Relaxed structures from a DFT study of Ni at the Σ3 (112)[1-10] symmetric tilt grain boundary in fcc Rh

They can include metastable forms and reference structures, such as a clean host or a free molecule. Learned potentials proposed many of the starting structures, and made any amorphous part.

A periodic cell (1 Ni and 127 Rh atoms, net moment 1.5 μB), relaxed in r2SCAN with the first 24 atoms held:
128
Lattice="5.3749 6.5829 0 -5.3749 6.5829 0 0 0 25.2378" pbc="T T T"
Rh 0.672 1.58 0.533
Rh -2.016 8.163 0.533
Rh 0.672 8.163 0.533
Rh 3.359 8.163 0.533
Rh -3.359 6.036 1.347
Rh -0.672 6.036 1.347
Rh 2.016 6.036 1.347
Rh 4.703 6.036 1.347
Rh -2.016 3.812 1.971
Rh 0.672 3.812 1.971
Rh -2.016 10.395 1.971
Rh 0.672 10.395 1.971
Rh -4.703 7.104 23.267
Rh -2.016 7.104 23.267
Rh 0.672 7.104 23.267
Rh 3.359 7.104 23.267
Rh -0.672 2.744 23.891
Rh 2.016 2.744 23.891
Rh -0.672 9.327 23.891
Rh 2.016 9.327 23.891
Rh -2.016 4.871 24.705
Rh 0.672 4.871 24.705
Rh 3.359 4.871 24.705
Rh 0.672 11.454 24.705
Rh -0.672 1.647 2.818
Rh -3.359 8.229 2.818
Rh -0.672 8.229 2.817
Rh 2.015 8.23 2.818
Rh -4.703 6.024 3.648
Rh -2.016 6.022 3.648
Rh 0.672 6.024 3.648
Rh 3.359 6.022 3.648
Rh -0.671 3.836 4.343
Rh 2.014 3.834 4.338
Rh -0.673 10.417 4.338
Rh 2.012 10.419 4.344
Rh 0.671 1.648 5.153
Rh -2.016 8.232 5.155
Rh 0.671 8.231 5.153
Rh 3.359 8.231 5.154
Rh -3.362 6.042 5.96
Rh -0.673 6.042 5.96
Rh 2.014 6.041 5.961
Rh 4.701 6.041 5.961
Rh -2.016 3.843 6.672
Rh 0.674 3.839 6.672
Rh -2.015 10.42 6.674
Rh 0.669 10.421 6.672
Rh -0.673 1.648 7.476
Rh -3.359 8.234 7.477
Rh -0.674 8.234 7.477
Rh 2.013 8.231 7.476
Rh -4.705 6.044 8.298
Rh -2.016 6.05 8.297
Rh 0.673 6.044 8.298
Rh 3.359 6.036 8.296
Rh -0.674 3.86 8.975
Rh 2.018 3.85 8.997
Rh -0.678 10.433 8.998
Rh 2.014 10.443 8.975
Rh 0.671 1.648 9.814
Rh -2.017 8.248 9.81
Rh 0.669 8.23 9.814
Rh 3.357 8.229 9.808
Rh -3.359 6.085 10.672
Rh -0.675 6.085 10.672
Rh 2.026 6.052 10.656
Rh 4.69 6.053 10.656
Ni -2.018 10.446 11.238
Rh -2.017 3.843 11.266
Rh 0.661 3.84 11.261
Rh 0.679 10.423 11.261
Rh -0.676 1.721 12.089
Rh 2.014 8.304 12.089
Rh -3.35 8.361 12.081
Rh -0.687 8.361 12.081
Rh 2.032 4.961 13.124
Rh -0.694 11.543 13.123
Rh -3.366 4.982 13.15
Rh -0.671 4.982 13.151
Rh -4.699 7.107 13.936
Rh -2.017 7.116 13.935
Rh 0.665 7.107 13.936
Rh 3.357 7.096 13.942
Rh -0.675 2.749 14.586
Rh 2.011 2.742 14.596
Rh -0.672 9.325 14.596
Rh 2.014 9.332 14.587
Rh -2.018 4.921 15.426
Rh 0.673 4.917 15.421
Rh 3.357 4.915 15.417
Rh 0.666 11.5 15.421
Rh -3.361 7.126 16.248
Rh -0.674 7.126 16.248
Rh 2.012 7.124 16.242
Rh 4.703 7.124 16.242
Rh -2.017 2.731 16.947
Rh 0.671 9.314 16.95
Rh 0.67 2.731 16.95
Rh -2.017 9.315 16.953
Rh -3.363 4.923 17.757
Rh -0.672 4.923 17.757
Rh 2.015 4.922 17.76
Rh -0.674 11.505 17.76
Rh -4.704 7.115 18.56
Rh -2.016 7.114 18.562
Rh 0.672 7.115 18.56
Rh 3.359 7.115 18.558
Rh -0.674 2.736 19.281
Rh 2.014 2.736 19.281
Rh -0.673 9.319 19.282
Rh 2.015 9.319 19.281
Rh -2.016 4.928 20.082
Rh 0.671 4.928 20.083
Rh 3.359 4.929 20.083
Rh 0.672 11.511 20.083
Rh -3.36 7.118 20.896
Rh -0.673 7.118 20.896
Rh 2.015 7.118 20.895
Rh 4.703 7.117 20.895
Rh -2.016 2.723 21.592
Rh 0.671 2.723 21.592
Rh -2.016 9.306 21.591
Rh 0.672 9.306 21.592
Rh -3.36 4.933 22.42
Rh -0.672 4.933 22.42
Rh 2.015 4.933 22.42
Rh -0.673 11.516 22.42

A periodic cell (1 Ni and 127 Rh atoms, net moment 1.9 μB), relaxed in r2SCAN with the first 24 atoms held:
128
Lattice="5.3749 6.5829 0 -5.3749 6.5829 0 0 0 25.2378" pbc="T T T"
Rh 0.672 1.58 0.533
Rh -2.016 8.163 0.533
Rh 0.672 8.163 0.533
Rh 3.359 8.163 0.533
Rh -3.359 6.036 1.347
Rh -0.672 6.036 1.347
Rh 2.016 6.036 1.347
Rh 4.703 6.036 1.347
Rh -2.016 3.812 1.971
Rh 0.672 3.812 1.971
Rh -2.016 10.395 1.971
Rh 0.672 10.395 1.971
Rh -4.703 7.104 23.267
Rh -2.016 7.104 23.267
Rh 0.672 7.104 23.267
Rh 3.359 7.104 23.267
Rh -0.672 2.744 23.891
Rh 2.016 2.744 23.891
Rh -0.672 9.327 23.891
Rh 2.016 9.327 23.891
Rh -2.016 4.871 24.705
Rh 0.672 4.871 24.705
Rh 3.359 4.871 24.705
Rh 0.672 11.454 24.705
Rh -0.672 1.644 2.817
Rh -3.36 8.227 2.816
Rh -0.672 8.229 2.818
Rh 2.016 8.227 2.816
Rh -4.704 6.02 3.648
Rh -2.016 6.021 3.645
Rh 0.672 6.021 3.645
Rh 3.36 6.02 3.648
Rh -0.673 3.837 4.338
Rh 2.016 3.832 4.339
Rh -0.673 10.414 4.342
Rh 2.012 10.415 4.339
Rh 0.672 1.645 5.151
Rh -2.014 8.23 5.151
Rh 0.669 8.229 5.151
Rh 3.358 8.228 5.151
Rh -3.362 6.036 5.959
Rh -0.673 6.041 5.957
Rh 2.015 6.036 5.959
Rh 4.701 6.031 5.962
Rh -2.016 3.835 6.664
Rh 0.672 3.835 6.664
Rh -2.01 10.412 6.686
Rh 0.666 10.412 6.685
Rh -0.673 1.639 7.472
Rh -3.36 8.225 7.47
Rh -0.673 8.241 7.482
Rh 2.014 8.226 7.47
Rh -4.713 6.022 8.292
Rh -2.016 6.043 8.284
Rh 0.673 6.043 8.283
Rh 3.369 6.021 8.292
Rh -0.674 3.854 8.972
Rh 2.015 3.853 8.97
Ni -0.673 10.428 8.963
Rh 2.013 10.436 8.969
Rh 0.67 1.646 9.801
Rh -2.011 8.245 9.793
Rh 0.662 8.245 9.793
Rh 3.357 8.229 9.801
Rh -3.358 6.071 10.642
Rh -0.673 6.068 10.646
Rh 2.012 6.071 10.642
Rh 4.701 6.062 10.636
Rh -2.003 10.437 11.23
Rh 0.656 10.437 11.231
Rh -2.019 3.834 11.266
Rh 0.672 3.833 11.266
Rh -0.674 1.707 12.078
Rh -3.357 8.306 12.079
Rh -0.674 8.309 12.078
Rh 2.009 8.305 12.079
Rh -3.367 4.986 13.139
Rh -0.675 4.991 13.143
Rh 2.017 4.986 13.139
Rh -0.675 11.573 13.136
Rh -2.019 7.117 13.948
Rh 0.671 7.117 13.948
Rh -4.703 7.12 13.952
Rh 3.357 7.12 13.952
Rh -0.674 2.76 14.582
Rh 2.014 2.759 14.589
Rh -0.674 9.341 14.587
Rh 2.013 9.342 14.589
Rh -2.018 4.929 15.426
Rh 0.67 4.929 15.426
Rh 3.357 4.928 15.425
Rh 0.669 11.511 15.425
Rh -3.361 7.136 16.252
Rh -0.674 7.135 16.252
Rh 2.014 7.136 16.252
Rh 4.701 7.136 16.252
Rh -2.017 2.741 16.95
Rh 0.67 2.741 16.95
Rh -2.017 9.324 16.95
Rh 0.67 9.324 16.95
Rh -3.361 4.93 17.761
Rh -0.673 4.931 17.762
Rh 2.014 4.93 17.761
Rh -0.673 11.513 17.761
Rh -4.704 7.121 18.565
Rh -2.016 7.121 18.565
Rh 0.671 7.121 18.565
Rh 3.359 7.121 18.565
Rh -0.673 2.742 19.28
Rh 2.014 2.742 19.281
Rh -0.673 9.325 19.281
Rh 2.014 9.325 19.281
Rh -2.016 4.933 20.084
Rh 0.671 4.933 20.084
Rh 3.359 4.933 20.085
Rh 0.671 11.516 20.085
Rh -3.36 7.122 20.898
Rh -0.672 7.121 20.899
Rh 2.015 7.122 20.898
Rh 4.702 7.121 20.898
Rh -2.016 2.727 21.592
Rh 0.672 2.727 21.592
Rh -2.016 9.309 21.592
Rh 0.672 9.309 21.592
Rh -3.359 4.935 22.42
Rh -0.672 4.935 22.421
Rh 2.015 4.935 22.42
Rh -0.672 11.518 22.42

A periodic cell (1 Ni and 127 Rh atoms, net moment 2.1 μB), relaxed in r2SCAN with the first 24 atoms held:
128
Lattice="5.3749 6.5829 0 -5.3749 6.5829 0 0 0 25.2378" pbc="T T T"
Rh 0.672 1.58 0.533
Rh -2.016 8.163 0.533
Rh 0.672 8.163 0.533
Rh 3.359 8.163 0.533
Rh -3.359 6.036 1.347
Rh -0.672 6.036 1.347
Rh 2.016 6.036 1.347
Rh 4.703 6.036 1.347
Rh -2.016 3.812 1.971
Rh 0.672 3.812 1.971
Rh -2.016 10.395 1.971
Rh 0.672 10.395 1.971
Rh -4.703 7.104 23.267
Rh -2.016 7.104 23.267
Rh 0.672 7.104 23.267
Rh 3.359 7.104 23.267
Rh -0.672 2.744 23.891
Rh 2.016 2.744 23.891
Rh -0.672 9.327 23.891
Rh 2.016 9.327 23.891
Rh -2.016 4.871 24.705
Rh 0.672 4.871 24.705
Rh 3.359 4.871 24.705
Rh 0.672 11.454 24.705
Rh -0.67 1.644 2.821
Rh -3.359 8.226 2.817
Rh -0.672 8.226 2.816
Rh 2.014 8.226 2.821
Rh -4.703 6.019 3.646
Rh -2.016 6.019 3.648
Rh 0.672 6.019 3.646
Rh 3.359 6.019 3.646
Rh -0.673 3.831 4.336
Rh 2.015 3.83 4.339
Rh -0.674 10.413 4.339
Rh 2.014 10.414 4.336
Rh 0.674 1.642 5.154
Rh -2.016 8.224 5.155
Rh 0.668 8.225 5.155
Rh 3.359 8.23 5.154
Rh -3.359 6.036 5.958
Rh -0.675 6.036 5.958
Rh 2.013 6.034 5.957
Rh 4.702 6.034 5.957
Rh -2.015 3.834 6.672
Rh 0.672 3.829 6.67
Rh -2.016 10.409 6.673
Rh 0.672 10.412 6.67
Rh -0.671 1.639 7.471
Rh -3.356 8.217 7.489
Rh -0.678 8.217 7.489
Rh 2.012 8.222 7.471
Rh -4.703 6.031 8.287
Rh 0.671 6.031 8.287
Rh 3.359 6.03 8.29
Rh -2.016 6.053 8.306
Rh -0.673 3.847 8.975
Rh 2.021 3.831 8.982
Rh -0.68 10.414 8.982
Rh 2.014 10.43 8.975
Rh 0.68 1.636 9.802
Ni -2.018 8.223 9.786
Rh 0.66 8.22 9.802
Rh 3.357 8.223 9.802
Rh -3.359 6.068 10.64
Rh -0.676 6.068 10.639
Rh 2.017 6.054 10.651
Rh 4.698 6.054 10.651
Rh -2.017 3.833 11.268
Rh 0.67 3.829 11.27
Rh -2.017 10.377 11.259
Rh 0.67 10.412 11.27
Rh -0.673 1.706 12.083
Rh -3.348 8.283 12.053
Rh -0.687 8.282 12.053
Rh 2.013 8.289 12.083
Rh -3.361 4.996 13.146
Rh -0.675 4.997 13.146
Rh 2.017 4.996 13.144
Rh -0.679 11.579 13.144
Rh -2.017 7.126 13.949
Rh -4.698 7.127 13.951
Rh 0.664 7.127 13.952
Rh 3.358 7.121 13.957
Rh -0.673 2.765 14.587
Rh 2.014 2.765 14.581
Rh -0.675 9.347 14.581
Rh 2.013 9.347 14.587
Rh -2.018 4.933 15.428
Rh 0.671 4.935 15.425
Rh 3.357 4.934 15.428
Rh 0.668 11.518 15.425
Rh -3.361 7.142 16.253
Rh -0.674 7.142 16.253
Rh 2.014 7.141 16.255
Rh 4.702 7.141 16.255
Rh -2.017 2.745 16.949
Rh 0.67 2.747 16.95
Rh -2.017 9.329 16.947
Rh 0.67 9.329 16.95
Rh -3.361 4.934 17.761
Rh -0.673 4.934 17.762
Rh 2.014 4.934 17.763
Rh -0.673 11.517 17.763
Rh -4.703 7.125 18.566
Rh -2.016 7.124 18.567
Rh 0.67 7.125 18.566
Rh 3.359 7.125 18.567
Rh -0.673 2.745 19.28
Rh 2.015 2.745 19.28
Rh -0.674 9.328 19.28
Rh 2.014 9.328 19.281
Rh -2.016 4.936 20.085
Rh 0.671 4.936 20.085
Rh 3.359 4.936 20.085
Rh 0.671 11.519 20.085
Rh -3.36 7.124 20.899
Rh -0.672 7.124 20.899
Rh 2.015 7.124 20.898
Rh 4.703 7.124 20.898
Rh -2.016 2.728 21.591
Rh 0.671 2.728 21.592
Rh -2.016 9.311 21.592
Rh 0.671 9.312 21.592
Rh -3.359 4.936 22.421
Rh -0.672 4.936 22.421
Rh 2.016 4.936 22.42
Rh -0.672 11.519 22.421

A periodic cell (1 Ni and 127 Rh atoms, net moment 1.5 μB), relaxed in r2SCAN with the first 24 atoms held:
128
Lattice="5.3749 6.5829 0 -5.3749 6.5829 0 0 0 25.2378" pbc="T T T"
Rh 0.672 1.58 0.533
Rh -2.016 8.163 0.533
Rh 0.672 8.163 0.533
Rh 3.359 8.163 0.533
Rh -3.359 6.036 1.347
Rh -0.672 6.036 1.347
Rh 2.016 6.036 1.347
Rh 4.703 6.036 1.347
Rh -2.016 3.812 1.971
Rh 0.672 3.812 1.971
Rh -2.016 10.395 1.971
Rh 0.672 10.395 1.971
Rh -4.703 7.104 23.267
Rh -2.016 7.104 23.267
Rh 0.672 7.104 23.267
Rh 3.359 7.104 23.267
Rh -0.672 2.744 23.891
Rh 2.016 2.744 23.891
Rh -0.672 9.327 23.891
Rh 2.016 9.327 23.891
Rh -2.016 4.871 24.705
Rh 0.672 4.871 24.705
Rh 3.359 4.871 24.705
Rh 0.672 11.454 24.705
Rh -0.672 1.643 2.818
Rh -3.359 8.225 2.819
Rh -0.672 8.226 2.818
Rh 2.016 8.225 2.819
Rh -4.703 6.018 3.648
Rh -2.015 6.017 3.647
Rh 0.671 6.017 3.647
Rh 3.359 6.018 3.648
Rh -0.673 3.827 4.342
Rh 2.014 3.829 4.34
Rh -0.673 10.411 4.339
Rh 2.014 10.412 4.34
Rh 0.674 1.64 5.159
Rh -2.015 8.222 5.154
Rh 0.671 8.222 5.154
Rh 3.357 8.223 5.159
Rh -3.36 6.029 5.959
Rh -0.673 6.03 5.96
Rh 2.013 6.029 5.96
Rh 4.701 6.031 5.96
Rh -2.017 3.826 6.673
Rh 0.673 3.826 6.673
Rh -2.014 10.408 6.675
Rh 0.67 10.408 6.675
Rh -0.673 1.64 7.478
Rh -3.358 8.215 7.481
Rh -0.673 8.216 7.479
Rh 2.011 8.215 7.481
Rh -4.703 6.028 8.29
Rh -2.013 6.029 8.295
Rh 0.669 6.029 8.295
Rh 3.359 6.028 8.29
Rh -0.673 3.843 8.986
Rh 2.017 3.837 8.986
Rh -0.673 10.418 8.991
Rh 2.011 10.42 8.986
Rh 0.672 1.634 9.809
Rh -2.011 8.209 9.825
Rh 0.663 8.208 9.825
Rh 3.356 8.217 9.809
Rh -3.362 6.047 10.654
Rh 2.016 6.046 10.654
Rh 4.702 6.043 10.653
Rh -0.673 6.064 10.668
Rh -2.02 3.822 11.281
Rh 0.673 3.822 11.281
Rh -2.005 10.389 11.29
Rh 0.659 10.389 11.289
Rh -0.674 1.7 12.089
Rh -3.356 8.283 12.083
Ni -0.674 8.285 12.088
Rh 2.008 8.283 12.083
Rh -3.366 5.003 13.15
Rh 2.016 5.003 13.15
Rh -0.675 4.998 13.15
Rh -0.675 11.59 13.151
Rh -2 7.141 13.93
Rh 0.654 7.141 13.93
Rh -4.699 7.127 13.964
Rh 3.353 7.127 13.964
Rh -0.674 2.77 14.587
Rh 2.015 2.77 14.58
Rh -0.674 9.35 14.569
Rh 2.012 9.353 14.579
Rh -2.019 4.942 15.426
Rh 0.671 4.941 15.426
Rh 3.357 4.937 15.431
Rh 0.67 11.52 15.431
Rh -0.674 7.15 16.243
Rh -3.356 7.146 16.251
Rh 2.009 7.146 16.25
Rh 4.701 7.144 16.257
Rh -2.018 2.751 16.945
Rh 0.671 2.751 16.946
Rh -2.016 9.333 16.947
Rh 0.669 9.333 16.947
Rh -3.36 4.938 17.762
Rh -0.673 4.939 17.761
Rh 2.013 4.938 17.762
Rh -0.674 11.52 17.764
Rh -4.701 7.129 18.562
Rh -2.014 7.127 18.565
Rh 0.67 7.127 18.565
Rh 3.356 7.129 18.562
Rh -0.673 2.748 19.278
Rh 2.015 2.748 19.278
Rh -0.673 9.33 19.28
Rh 2.013 9.331 19.278
Rh -2.016 4.938 20.084
Rh 0.671 4.938 20.085
Rh 3.359 4.939 20.085
Rh 0.671 11.522 20.085
Rh -3.359 7.126 20.896
Rh -0.672 7.125 20.899
Rh 2.015 7.126 20.897
Rh 4.703 7.126 20.896
Rh -2.016 2.729 21.591
Rh 0.672 2.729 21.591
Rh -2.016 9.313 21.591
Rh 0.672 9.313 21.591
Rh -3.359 4.937 22.42
Rh -0.672 4.937 22.421
Rh 2.015 4.936 22.42
Rh -0.672 11.52 22.42

A periodic cell (1 Ni and 127 Rh atoms, net moment 1.6 μB), relaxed in r2SCAN with the first 24 atoms held:
128
Lattice="5.3749 6.5829 0 -5.3749 6.5829 0 0 0 25.2378" pbc="T T T"
Rh 0.672 1.58 0.533
Rh -2.016 8.163 0.533
Rh 0.672 8.163 0.533
Rh 3.359 8.163 0.533
Rh -3.359 6.036 1.347
Rh -0.672 6.036 1.347
Rh 2.016 6.036 1.347
Rh 4.703 6.036 1.347
Rh -2.016 3.812 1.971
Rh 0.672 3.812 1.971
Rh -2.016 10.395 1.971
Rh 0.672 10.395 1.971
Rh -4.703 7.104 23.267
Rh -2.016 7.104 23.267
Rh 0.672 7.104 23.267
Rh 3.359 7.104 23.267
Rh -0.672 2.744 23.891
Rh 2.016 2.744 23.891
Rh -0.672 9.327 23.891
Rh 2.016 9.327 23.891
Rh -2.016 4.871 24.705
Rh 0.672 4.871 24.705
Rh 3.359 4.871 24.705
Rh 0.672 11.454 24.705
Rh -0.672 1.643 2.817
Rh -3.36 8.227 2.816
Rh -0.672 8.226 2.817
Rh 2.016 8.227 2.816
Rh -4.704 6.019 3.644
Rh -2.017 6.019 3.65
Rh 0.673 6.019 3.649
Rh 3.36 6.019 3.644
Rh -0.673 3.829 4.338
Rh 2.014 3.829 4.336
Rh -0.673 10.414 4.338
Rh 2.015 10.412 4.336
Rh 0.671 1.642 5.152
Rh -2.016 8.226 5.15
Rh 0.671 8.227 5.15
Rh 3.359 8.225 5.152
Rh -3.36 6.033 5.953
Rh -0.673 6.039 5.961
Rh 2.013 6.033 5.953
Rh 4.701 6.033 5.958
Rh -2.015 3.831 6.67
Rh 0.672 3.831 6.67
Rh -2.015 10.414 6.668
Rh 0.672 10.414 6.668
Rh -0.673 1.637 7.477
Rh -3.361 8.219 7.473
Rh -0.673 8.228 7.477
Rh 2.015 8.219 7.473
Rh -4.707 6.031 8.289
Rh -2.018 6.036 8.289
Rh 0.674 6.036 8.289
Rh 3.363 6.031 8.29
Rh -0.674 3.845 8.98
Rh 2.014 3.843 8.979
Rh -0.673 10.445 8.98
Rh 2.015 10.427 8.979
Rh 0.664 1.619 9.81
Rh -2.018 8.227 9.806
Rh 0.671 8.227 9.806
Rh 3.364 8.201 9.81
Ni 4.701 6.046 10.629
Rh -3.373 6.054 10.648
Rh 2.026 6.054 10.648
Rh -0.673 6.057 10.653
Rh -2.016 3.822 11.274
Rh 0.668 3.822 11.274
Rh -2.011 10.433 11.266
Rh 0.664 10.434 11.265
Rh -0.674 1.67 12.073
Rh -3.358 8.298 12.084
Rh -0.674 8.302 12.082
Rh 2.01 8.299 12.084
Rh -3.363 4.997 13.149
Rh -0.675 4.996 13.149
Rh 2.013 4.997 13.149
Rh -0.675 11.59 13.136
Rh -4.7 7.124 13.961
Rh -2.015 7.125 13.959
Rh 0.668 7.125 13.959
Rh 3.353 7.125 13.961
Rh -0.674 2.763 14.581
Rh 2.013 2.766 14.588
Rh 2.014 9.349 14.588
Rh -0.674 9.354 14.584
Rh -2.017 4.934 15.43
Rh 0.669 4.935 15.43
Rh 3.358 4.936 15.431
Rh 0.669 11.519 15.431
Rh -3.359 7.142 16.258
Rh -0.673 7.145 16.257
Rh 2.012 7.142 16.258
Rh 4.701 7.142 16.258
Rh -2.016 2.747 16.951
Rh 0.669 2.747 16.951
Rh -2.018 9.33 16.952
Rh 0.671 9.331 16.952
Rh -3.361 4.934 17.765
Rh -0.674 4.935 17.765
Rh 2.014 4.934 17.765
Rh -0.673 11.517 17.765
Rh -4.703 7.125 18.569
Rh -2.016 7.125 18.57
Rh 0.671 7.125 18.57
Rh 3.358 7.125 18.569
Rh -0.673 2.745 19.282
Rh 2.013 2.745 19.282
Rh -0.673 9.328 19.282
Rh 2.015 9.328 19.282
Rh -2.016 4.936 20.087
Rh 0.671 4.936 20.087
Rh 3.359 4.936 20.087
Rh 0.671 11.519 20.087
Rh -3.36 7.124 20.9
Rh -0.672 7.124 20.901
Rh 2.015 7.124 20.9
Rh 4.702 7.124 20.9
Rh -2.016 2.729 21.593
Rh 0.672 2.729 21.593
Rh -2.016 9.312 21.593
Rh 0.672 9.312 21.593
Rh -3.359 4.936 22.422
Rh -0.672 4.936 22.422
Rh 2.015 4.936 22.422
Rh -0.672 11.519 22.421

A periodic cell (1 Ni and 128 Rh atoms, net moment 0.8 μB), relaxed in r2SCAN with the first 24 atoms held:
129
Lattice="5.3749 6.5829 0 -5.3749 6.5829 0 0 0 25.2378" pbc="T T T"
Rh 0.672 1.58 0.533
Rh -2.016 8.163 0.533
Rh 0.672 8.163 0.533
Rh 3.359 8.163 0.533
Rh -3.359 6.036 1.347
Rh -0.672 6.036 1.347
Rh 2.016 6.036 1.347
Rh 4.703 6.036 1.347
Rh -2.016 3.812 1.971
Rh 0.672 3.812 1.971
Rh -2.016 10.395 1.971
Rh 0.672 10.395 1.971
Rh -4.703 7.104 23.267
Rh -2.016 7.104 23.267
Rh 0.672 7.104 23.267
Rh 3.359 7.104 23.267
Rh -0.672 2.744 23.891
Rh 2.016 2.744 23.891
Rh -0.672 9.327 23.891
Rh 2.016 9.327 23.891
Rh -2.016 4.871 24.705
Rh 0.672 4.871 24.705
Rh 3.359 4.871 24.705
Rh 0.672 11.454 24.705
Rh -0.673 1.652 2.804
Rh -3.359 8.236 2.804
Rh -0.672 8.234 2.805
Rh 2.015 8.235 2.805
Rh -4.703 6.03 3.609
Rh -2.017 6.031 3.621
Rh 0.672 6.032 3.629
Rh 3.36 6.031 3.621
Rh -0.673 3.844 4.316
Rh 2.015 3.845 4.316
Rh -0.673 10.426 4.316
Rh 2.014 10.426 4.316
Rh 0.671 1.662 5.128
Rh -2.017 8.243 5.129
Rh 0.671 8.243 5.129
Rh 3.36 8.243 5.13
Rh -3.377 6.052 5.895
Rh -0.68 6.058 5.913
Rh 2.02 6.058 5.913
Rh 4.716 6.053 5.895
Rh -2.024 3.853 6.631
Rh 0.671 3.855 6.63
Rh -2.009 10.436 6.631
Rh 0.671 10.439 6.635
Rh -0.668 1.67 7.442
Rh -3.365 8.252 7.442
Rh -0.673 8.254 7.447
Rh 2.014 8.254 7.447
Rh -4.703 6.071 8.241
Rh -2.05 6.068 8.185
Rh 0.671 6.071 8.198
Rh 3.393 6.067 8.185
Rh -0.679 3.875 8.925
Rh 2.019 3.876 8.926
Rh -0.666 10.462 8.945
Rh 2.006 10.462 8.945
Rh 0.67 1.685 9.794
Rh -2.032 8.264 9.773
Rh 0.67 8.258 9.786
Rh 3.372 8.264 9.773
Rh -0.792 6.053 10.406
Rh 2.132 6.055 10.407
Rh -3.378 6.097 10.629
Rh 4.719 6.098 10.629
Rh -2.028 3.866 11.228
Rh -2.009 10.45 11.229
Rh 0.67 10.452 11.241
Rh 0.67 3.899 11.252
Rh -0.679 1.749 12.099
Rh -3.357 8.331 12.099
Rh -0.693 8.364 12.116
Rh 2.033 8.362 12.114
Ni 0.668 6.31 12.155
Rh -0.781 4.811 13.245
Rh 2.118 4.811 13.246
Rh -3.37 4.972 13.163
Rh -0.667 11.555 13.163
Rh -4.705 7.107 13.962
Rh -2.001 7.095 13.979
Rh 3.343 7.096 13.98
Rh 0.671 7.257 14.189
Rh -0.669 2.702 14.677
Rh 2.007 2.702 14.676
Rh -0.7 9.366 14.65
Rh 2.039 9.367 14.65
Rh -2.021 4.924 15.499
Rh 0.669 4.926 15.482
Rh 3.361 4.925 15.499
Rh 0.669 11.517 15.471
Rh -3.363 7.117 16.293
Rh -0.697 7.125 16.331
Rh 2.038 7.125 16.332
Rh 4.704 7.118 16.293
Rh -2.013 2.732 17.011
Rh 0.671 2.727 17.008
Rh -2.021 9.315 17.011
Rh 0.67 9.324 16.998
Rh -3.368 4.921 17.811
Rh -0.678 4.924 17.811
Rh 2.019 4.924 17.811
Rh -0.666 11.503 17.811
Rh -4.704 7.115 18.602
Rh -2.026 7.117 18.613
Rh 0.671 7.117 18.609
Rh 3.368 7.117 18.614
Rh -0.672 2.737 19.319
Rh 2.013 2.737 19.32
Rh -0.672 9.32 19.317
Rh 2.013 9.319 19.316
Rh -2.018 4.93 20.116
Rh 0.671 4.93 20.112
Rh 3.361 4.929 20.116
Rh 0.671 11.511 20.122
Rh -3.363 7.118 20.927
Rh -0.674 7.119 20.921
Rh 2.016 7.119 20.921
Rh 4.706 7.118 20.927
Rh -2.017 2.723 21.612
Rh 0.671 2.724 21.613
Rh -2.015 9.306 21.612
Rh 0.672 9.304 21.613
Rh -3.359 4.932 22.436
Rh -0.672 4.933 22.435
Rh 2.015 4.933 22.435
Rh -0.672 11.515 22.437
